DFT results

[RPA@r2SCAN] hcp Ta (P63/mmc): total energy with respect to the Cccm structure = 179.1 meV atom⁻¹